Computed values

hexagonal monocalcium aluminate by r²SCAN shifted to the HSE06 gap -> refractive index at long wavelengths 1.63, electronic permittivity 2.67, refractive index at 589 nm 1.65, birefringence at long wavelengths 0.010, birefringence at 589 nm 0.010, Abbe number 60 [measured: CaAl2O4 (P21/c): refractive index 1.643 (at 589 nm), size of the birefringence 0.02 (single crystal, at 589 nm)]
At₂Cl₂Cs₂Pb (space group I4/mmm) by r²SCAN+rVV10 shifted to the HSE06 gap -> refractive index at long wavelengths 2.00, electronic permittivity 4.02, refractive index at 589 nm 2.11, birefringence at long wavelengths 0.199, birefringence at 589 nm 0.264, Abbe number 11
Tl3Mn2Br3Cl4 (space group Immm) by r²SCAN+U+rVV10 shifted to the HSE06 gap -> refractive index at long wavelengths 2.02, electronic permittivity 4.08, refractive index at 589 nm 2.08, birefringence at long wavelengths 0.034, birefringence at 589 nm 0.039, Abbe number 23
Br₉Cs₃V₂ (space group P6₃/mmc) by r²SCAN+U+rVV10 shifted to the HSE06 gap -> refractive index at long wavelengths 1.89, electronic permittivity 3.59, refractive index at 589 nm 1.97, birefringence at long wavelengths 0.008, birefringence at 589 nm 0.013, onset of direct absorption at 1 per μm 2.53 eV
C12H15ClN2OS (space group P-1) by r²SCAN+rVV10 shifted to the HSE06 gap -> refractive index at long wavelengths 1.72, electronic permittivity 2.97, refractive index at 589 nm 1.76, birefringence at long wavelengths 0.199, birefringence at 589 nm 0.223, Abbe number 28
Br₅FHfRb₂ (space group I4mm) by r²SCAN+rVV10 shifted to the HSE06 gap -> refractive index at long wavelengths 1.79, electronic permittivity 3.21, refractive index at 589 nm 1.83, birefringence at long wavelengths 0.060, birefringence at 589 nm 0.070, Abbe number 26
BrCl₂IMn₂ (space group R3m) by r²SCAN+U+rVV10 shifted to the HSE06 gap -> refractive index at long wavelengths 1.96, electronic permittivity 3.86, refractive index at 589 nm 2.02, birefringence at long wavelengths 0.062, birefringence at 589 nm 0.072, Abbe number 27
IOPm (space group P4/nmm) by r²SCAN+rVV10 shifted to the HSE06 gap -> refractive index at long wavelengths 2.13, electronic permittivity 4.53, refractive index at 589 nm 2.19, birefringence at long wavelengths 0.109, birefringence at 589 nm 0.121, Abbe number 26
SrCeAg2Br8 (space group P-1) by r²SCAN+rVV10 shifted to the HSE06 gap -> refractive index at long wavelengths 2.07, electronic permittivity 4.29, refractive index at 589 nm 2.07, birefringence at long wavelengths 0.161, birefringence at 589 nm 0.380, onset of direct absorption at 1 per μm 1.68 eV
BiScO₃ (bismuth scandate) (space group Pnma) by r²SCAN shifted to the HSE06 gap with spin–orbit coupling -> refractive index at long wavelengths 2.43, electronic permittivity 5.93, refractive index at 589 nm 2.55, birefringence at long wavelengths 0.065, birefringence at 589 nm 0.074, Abbe number 16
BrCl₅Tl₆ (space group C2/m) by r²SCAN+rVV10 shifted to the HSE06 gap -> refractive index at long wavelengths 2.11, electronic permittivity 4.47, refractive index at 589 nm 2.22, birefringence at long wavelengths 0.004, birefringence at 589 nm 0.003, Abbe number 13
O₁₂P₄V (space group C2/c) by r²SCAN+U shifted to the HSE06 gap -> refractive index at long wavelengths 1.77, electronic permittivity 3.15, refractive index at 589 nm 1.84, birefringence at long wavelengths 0.195, birefringence at 589 nm 0.276, Abbe number 12
CrVO₄ (chromium orthovanadate) (space group P2/c) by r²SCAN+U shifted to the HSE06 gap -> refractive index at long wavelengths 2.79, electronic permittivity 7.77, refractive index at 589 nm 3.18, birefringence at long wavelengths 0.247, birefringence at 589 nm 0.437, onset of direct absorption at 1 per μm 2.37 eV
Mo₃O₁₆P₃ (space group P1̄) by r²SCAN+U shifted to the HSE06 gap -> refractive index at long wavelengths 2.02, electronic permittivity 4.07, refractive index at 589 nm 2.07, birefringence at long wavelengths 0.182, birefringence at 589 nm 0.180, onset of direct absorption at 1 per μm 1.14 eV
CsH₅K₂Zn (space group I4/mcm) by r²SCAN shifted to the HSE06 gap -> refractive index at long wavelengths 1.70, electronic permittivity 2.90, refractive index at 589 nm 1.75, birefringence at long wavelengths 0.027, birefringence at 589 nm 0.029, Abbe number 23
AsBrCa₄Te₂ (space group P2/m) by r²SCAN+rVV10 shifted to the HSE06 gap -> refractive index at long wavelengths 2.45, electronic permittivity 6.00, refractive index at 589 nm 2.69, birefringence at long wavelengths 0.041, birefringence at 589 nm 0.102, onset of direct absorption at 1 per μm 1.83 eV